When Ga₂O₃ (amorphous) (defect-free) is calculated with r2SCAN ΔSCF (remark: such values missed their lab check; a learned potential made the glass), the change in the mean binding-energy difference O 1s less Ga 2p (relative to crystalline β-Ga2O3, mean over 4 quenched samples) is -0.10 eV, the change in the mean binding-energy difference O 1s less Ga 2p (relative to crystalline β-Ga2O3, lowest of 4 quenched samples) is -0.12 eV, the change in the mean binding-energy difference O 1s less Ga 2p (relative to crystalline β-Ga2O3, highest of 4 quenched samples) is -0.08 eV and the 1-sigma scatter of the change in the average XPS binding energy difference O 1s − Ga 2p (4 quenched samples) is 0.02 eV. We ran r2SCAN ΔSCF on amorphous In-Ga-Zn oxide (In:Ga:Zn = 2:1:2) (defect-free) (remark: such values missed their lab check; a learned potential made the glass) and found that its change in the mean binding-energy difference O 1s less Ga 2p (relative to crystalline β-Ga2O3, mean over 4 quenched samples) is -0.34 eV, its change in the mean binding-energy difference O 1s less Ga 2p (relative to crystalline β-Ga2O3, lowest of 4 quenched samples) is -0.43 eV, its change in the mean binding-energy difference O 1s less Ga 2p (relative to crystalline β-Ga2O3, highest of 4 quenched samples) is -0.27 eV, its 1-sigma scatter of the change in the average XPS binding energy difference O 1s − Ga 2p (4 quenched samples) is 0.07 eV, its change in the mean binding-energy difference O 1s less In 3d (relative to crystalline In2O3, mean over 4 quenched samples) is 0.06 eV and its change in the mean binding-energy difference O 1s less In 3d (relative to crystalline In2O3, lowest of 4 quenched samples) is 0.01 eV.